Computed values

DFT-HSE06 run on cubic diamond (C), Be_C defect finished: distance from the Be atom to its nearest neighbour, C (charge +1) = 1.69 Å, displacement of the Be atom from the lattice site (charge +1) = 0.01 Å, distance from the Be atom to its nearest neighbour, C (charge 0) = 1.63 Å, displacement of the Be atom from the lattice site (charge 0) = 0.06 Å, distance from the Be atom to its nearest neighbour, C (charge -1) = 1.62 Å, displacement of the Be atom from the lattice site (charge -1) = 0.07 Å
DFT-r2SCAN run on 3C-SiC (F-43m), Be_C defect (remark: this charge state isn't settled) finished: distance from the Be atom to its nearest neighbour, C (charge +2) = 1.83 Å, displacement of the Be atom from the lattice site (charge +2) = 1.89 Å